r2SCAN gives Nb14VGa in No. 123 an average volume per atom of 18 Å³ per atom.